First-principles data

crystal  symmetry  functional  result
Ag5AtF4  C2/m, No. 12  r2SCAN  average Bader volume of Ag 17.9 Å³; average Bader volume of At 31.9 Å³; average Bader volume of F 12.2 Å³
Sc2ZrPd4Si4  Immm, No. 71  r2SCAN  average Bader volume of Sc 10.5 Å³; average Bader volume of Zr 15.5 Å³; average Bader volume of Pd 18.6 Å³; average Bader volume of Si 16.4 Å³